Compound, Functional, Remark, Reaction enthalpy at 298 K [eV]
reaction 7/3 Al(CH3)3(g) + TiF4(g) → TiAl(s) + 4/3 AlF3(g) + 7/2 C2H6(g), ωB97M-V with measured sublimation enthalpies and rev-vdW-DF2's formation energy of the solid, this method missed its lab check, -2.55
reaction RuH2(PF3)4(g) + 4 N2O(g) → Ru(s) + 4 POF3(g) + H2(g) + 4 N2(g), CCSD(T) with measured sublimation enthalpies, -, -13.73